crystal  space group  case  theory  remark  result  experiment
HfWSi2C4  P3m1  -  PET-MAD-S 1.6 (machine-learned potential)  doubtful: the cell is unstable against strain in DFT  bulk modulus 198 GPa  -
CoCu2Al2  I4mm  (110) face, film thickness 8.4 Å  HSE06  -  net moment 0.3 μB/atom  -
NiAs-type SnCu  P63/mmc  Au substituting for Cu, 1 in 16  vdW-DF3-opt2  -  density of states within about 0.4 eV of the Fermi level 0.307 states/eV per atom  -
Ge2SbS3  P21/m  sheet, 2 layers  r2SCAN+rVV10  -  work function 5.2 eV  -
Na2HgSnSe4  I-4  (100) surface, 16.8 Å film  r2SCAN+D3(BJ)  doubtful: it includes the strain energy of another functional's geometry  surface energy 0.3 J/m2  -
Sr2PdGe2  C2/m  (010) face, film thickness 6.6 Å  PBEsol  -  surface energy 0.9 J/m2  -
BaFe2H6  P6/mmm  (10-11) face, film thickness 9.2 Å  r2SCAN+rVV10  -  net moment 0.6 μB/atom  -
Fr2RbNbTe4  I-42m  (100) face, film thickness 13.8 Å  PET-MAD-S 1.6 (machine-learned potential)  doubtful: the cells may differ in a second way, such as a distortion that only some of them made, so their differences needn't come from the stated change  surface energy 0.2 J/m2  -
triiron aluminide (Fe3Al)  P4/mmm  -  r2SCAN  -  density of states within about 0.4 eV of the Fermi level 0.521 states/eV per atom; spin polarisation near the Fermi level -33.78 %; largest spin moment on one atom 2.756 μB  Fe3Al (bcc, CsCl superlattice): ordered moment = 2.14 μB (for Fe, Fe II site)
ordered LaSe0.5S0.5  P4/mmm  Cl_S center, site fraction 1/8  PBEsol  -  substitution energy 0.9 eV  -
Cd4ZnSeTe4  Cm  neutral V_Te center (site 4 of 4), 30 atoms per supercell, pure elements as reference  PBEsol  -  defect formation energy 2.4 eV  -
VRhAs  -  (100) film, about 12 Å thick, with P for the outermost As  PBEsol  -  work function 4.2 eV  -
Hf2TiNi  P4/mmm  (110) face, film thickness 8.8 Å  r2SCAN+rVV10  -  density of states within about 0.2 eV of the Fermi level 1.161 states/eV per atom  -
Cd6SSe5  P31m  -  HSE06  -  calculated band gap 1.6 eV  -
SrRu2O6  P-31m  P_O center, site fraction 1/18  BEEF-vdW  -  substitution energy 2.0 eV  -
PtCoNi2Ge4  Pm  -  LAK  doubtful: it includes the strain energy of another functional's geometry  energy of formation -0.2 eV/atom  -
MgCdSSe  Cm  Cu_Mg center (next to 1 S and 3 Se), site fraction 1/8  r2SCAN+D3(BJ)-ATM  doubtful: it includes the strain energy of another functional's geometry  substitution energy 3.2 eV  -
SrMgAl3  I-4m2  neutral Al_i center, 45 atoms per supercell, pure elements as reference  r2SCAN-L  doubtful: it includes the strain energy of another functional's geometry  defect formation energy 2.0 eV  -
Fe4PdNi5  Pmmm  -  PBEsol  -  bulk modulus 212 GPa  -
Ti4C3Bi  R-3m  (11-20) surface, 7.9 Å film  r2SCAN  -  surface energy 2.3 J/m2  -
C-type lutetium pyrosilicate  -  Pt_Si center, site fraction 1/6  PBEsol  -  calculated gap between filled and empty levels 1.062 eV  -
BaV2F6  P-31m  (11-20) face, film thickness 11.0 Å  HISS  not the ground state  calculated band gap 3.7 eV  -
ordered Cd0.2Zn0.8Te  I-4  (100) face, film thickness 4.9 Å  PBEsol  -  surface energy 0.5 J/m2  -
SrAg6Sn2  P4/mmm  Pb_Ag center (14-fold site), site fraction 1/24  PET-OMAD-S (machine-learned potential)  -  substitution energy 0.5 eV  -
AgZnGaSe3  Cm  (010) face, film thickness 8.0 Å  PBEsol  -  surface energy 0.3 J/m2  -
TiPdNiSn  F-43m  (110) face, film thickness 6.6 Å  LDA  -  calculated band gap 0.0 eV  -
Yb5Sn3  I4/mcm  neutral C_i center, 32 atoms/cell  v2-sregTM  -  density of states within about 0.4 eV of the Fermi level 0.668 states/eV per atom  -
CrMo2CN2  P-6m2  (11-20) face, film thickness 8.5 Å  HSE06  -  work function 4.4 eV  -
Mg3Zn4O7  R3  neutral V_Mg center, 28 atoms/cell  LDA  -  calculated widest gap near the Fermi level 1.803 eV; calculated gap between filled and empty levels 0.000 eV  -
ordered Hf0.5Zr0.5O2  Pc  (010) face, film thickness 5.0 Å  PBE0@PBE  -  calculated band gap 5.9 eV  -
V3S2  I4/mmm  2D sheet, 1 monolayer  r2SCAN+D3(BJ)  -  mean distance to the nearest neighbour 2.406 Å; height between the outermost atoms 4.894 Å; lattice constant a 3.076 Å  -
EuAu2Ge2  I4/mmm  (100) face, film thickness 4.4 Å  LDA+U+SOC  -  density of states within about 0.2 eV of the Fermi level 0.589 states/eV per atom; largest spin moment on one atom 6.736 μB; largest orbital moment on one atom, in size 0.017 μB  -